Ca2ScMoO6 (C2/m)
functional: GGA-PBEsol
K$_{0}$: 164 GPa